Calculated properties

Compound  System  Method  Remark  Initial-state O 1s binding-energy shift (relative to its element's mean in the defect-free film) [eV]  Initial-state O 1s binding-energy shift (relative to the same atom without the defect) [eV]
InGaZnO<sub>4</sub> in a low-density amorphous state at 5.53 g/cm³  O atom (bonded to 2 In and 2 Ga; to 1 In and 2 Ga without the defect; 2.77 Å from the defect) at interstitial H (charge -1; as H on metal; nearest metals Ga at 1.7 Å, Zn at 1.8 Å, Zn at 2.1 Å, Zn at 3.3 Å and Ga at 3.7 Å)  r2SCAN  not checked against measurements; a learned potential made the glass; usually not the lowest form at this charge; includes a lasting rearrangement of the glass; without the cell's charged background, about 0.2 eV higher per unit of positive charge; with the core hole its sign may differ  0.19  -0.37